{"compound": "(110)-oriented GaP with a clean surface", "system": "etch step *Ga + *PH2 + HBr(g) → *Ga-Br + PH3(g) (HBr turning PH2 into PH3; once the site has reacted with 2 HBr), A = 1.25 nm² per surface cell", "method": "r2SCAN+rVV10", "new Ga–Br bond length in the product [Å]": 2.27}
{"compound": "(OH + H)/GaN(10-10) (1 OH per top Ga site, 1 H per top N site)", "system": "etch step *Ga + *NH2 + HBr(g) → *Ga-Br + NH3(g) (HBr turning NH2 into NH3; once the site has reacted with 1 HBr), 0.99 nm² slab model", "method": "r2SCAN+rVV10", "remark": "other bonds change too", "new Ga-Br bond length in the product [Å]": 2.47}